First-principles data

According to WC, Ti2MoNi (P4/mmm) has an electronic density of states near the Fermi level (within about 0.2 eV) of 0.921 states/eV per atom and an avg. Fermi velocity vF of 2.949 10⁵ m/s.